{"compound": "Hg3BeSe4", "space_group": "I-42m", "system": "(101) surface", "method": "r2SCAN+rVV10", "surface formation energy [J/m²]": 0.4}
{"compound": "K5V2O6(O2)3", "space_group": "P1", "method": "DFT-r2SCAN", "bulk modulus B0 [GPa]": 24}
{"compound": "MnIn14TcO24", "space_group": "P-1", "method": "DFT-r2SCAN", "remark": "the magnetic order is undecided", "net magnetic moment μ [μB/atom]": 0.0}
{"compound": "NbGa2Al", "space_group": "I4/mmm", "method": "DFT-r2SCAN", "shear modulus μ [GPa]": 105, "E [GPa]": 250}
{"compound": "Ca17AgMo5TcO36", "space_group": "P1", "method": "DFT-r2SCAN", "net magnetic moment μ [μB/atom]": 0.0}
{"compound": "Ba3SrAg8Si4S16", "space_group": "P-42m", "method": "DFT-r2SCAN", "electronic contribution to the dielectric constant from r2SCAN": 5.75}
{"compound": "Li3Al3SiTe4Se4", "space_group": "P2", "method": "r2SCAN+rVV10", "net magnetic moment μ [μB/atom]": 0.0}
{"compound": "SrCaBN2H", "space_group": "Pnma", "method": "DFT-r2SCAN", "shear modulus μ [GPa]": 26, "E [GPa]": 68}
{"compound": "ScTiN2", "space_group": "I41/amd", "system": "(001) surface", "method": "DFT-r2SCAN", "surface formation energy [J/m²]": 1.4}
{"compound": "MgGa6GeP8", "space_group": "I-42m", "method": "DFT-r2SCAN", "net magnetic moment μ [μB/atom]": 0.0}
{"compound": "CrB-type NbB", "method": "DFT-r2SCAN", "ΔEf [eV atom⁻¹]": -0.9}
{"compound": "Gd16Ti15O45(BO3)", "space_group": "P1", "method": "r2SCAN+U", "ΔEf [eV atom⁻¹]": -3.5}
{"compound": "V2MoRu", "space_group": "Fm-3m", "system": "(311) surface", "method": "r2SCAN+rVV10", "surface formation energy [J/m²]": 3.7}
{"compound": "Zr4PbO2", "space_group": "P63/mmc", "system": "(10-10) surface", "method": "DFT-r2SCAN", "surface formation energy [J/m²]": 1.3}
{"compound": "Mg47Zn6OsN36", "space_group": "P-6", "method": "DFT-r2SCAN", "density [g/cc]": 3.32, "decomposition energy ΔEd (compound minus competing phases) [meV atom⁻¹]": 72, "cohesive energy per atom [eV atom⁻¹]": 3.75}
{"compound": "Rh4AuSb12", "space_group": "Im-3", "method": "DFT-r2SCAN", "net magnetic moment μ [μB/atom]": 0.0}
{"compound": "Fe4(SeO3)3(SeO4)3", "space_group": "P-1", "method": "r2SCAN+U", "net magnetic moment μ [μB/atom]": 0.0}
{"compound": "Zn(NH2)F", "space_group": "Pmm2", "system": "scheme: MBD-FI, parts: layers", "method": "HSE06+MBD-FI (on r2SCAN+rVV10's structures)", "exfoliation energy E_exf from HSE06 with the MBD-FI dispersion correction [meV/Å^2]": 38.4}
{"compound": "Mn6VSi11O30", "space_group": "P-1", "method": "r2SCAN+U", "ΔEf [eV atom⁻¹]": -2.8}
{"compound": "pyrite-type CdSe2", "space_group": "Pa-3", "method": "G0W0@r2SCAN (with r2SCAN's spin-orbit coupling added)", "calculated smallest direct gap from G0W0 with spin-orbit coupling [eV]": 1.85, "calculated energy difference between the lowest direct and fundamental quasiparticle gaps (G₀W₀ including spin–orbit coupling) [eV]": 0.24}
{"compound": "KMgAl3N4", "space_group": "P-1", "system": "(01-1) surface", "method": "DFT-r2SCAN", "ionization potential (semilocal DFT) [eV]": 3.02, "electron affinity Eea calculated with a semilocal XC functional [eV]": -0.85}
{"compound": "BaRuAs", "space_group": "P4/nmm", "method": "a learned potential, on a structure that the potential relaxed and DFT didn't", "volume after relaxation with a machine-learning interatomic potential instead of DFT [Å³ per atom]": 27.81, "formation energy from a machine-learning potential on its own relaxed structure without DFT relaxation [eV atom⁻¹]": -0.711, "ΔE_MLIP vs. competing phases (MLIP-relaxed, not DFT-relaxed) [meV atom⁻¹]": 155}
{"compound": "ZrSiSe", "space_group": "I4/mmm", "method": "r2SCAN+rVV10", "shear modulus μ [GPa]": 65, "E [GPa]": 160}
{"compound": "Os2Al2Si", "space_group": "P4/nmm", "method": "DFT-r2SCAN", "cell volume per atom [Å³ per atom]": 13}
{"compound": "TlCu3Al4O12", "space_group": "Im-3", "system": "neutral vacant O site, under oxygen-rich conditions", "method": "DFT-r2SCAN", "formation energy [eV]": 2.5}
{"compound": "Sr5Ir4As4Br2F4", "space_group": "I4/mmm", "method": "r2SCAN+rVV10", "density [g/cc]": 7.82, "decomposition energy ΔEd (compound minus competing phases) [meV atom⁻¹]": -5, "cohesive energy per atom [eV atom⁻¹]": 5.23, "DOS at EF [per eV per atom]": 0.22}
{"compound": "CsY2Te3", "space_group": "P63/mmc", "system": "(0001) surface", "method": "r2SCAN+rVV10", "surface formation energy [J/m²]": 0.5}
{"compound": "Nb3CuC2S2", "space_group": "P3m1", "system": "(0001) surface", "method": "DFT-r2SCAN", "surface formation energy [J/m²]": 1.2}
{"compound": "TiTaVO6", "space_group": "P42nm", "method": "r2SCAN+U", "ΔEf [eV atom⁻¹]": -3.1}
{"compound": "Cd2OSe", "space_group": "I-42d", "method": "DFT-HSE06", "ΔEf [eV atom⁻¹]": -0.8}
{"compound": "(NH4)3NaSn4F12", "space_group": "P1", "method": "DFT-r2SCAN", "shear modulus μ [GPa]": 8, "E [GPa]": 20}
{"compound": "FeCuAl2", "space_group": "Fm-3m", "system": "(111) surface", "method": "DFT-r2SCAN", "surface formation energy [J/m²]": 1.9}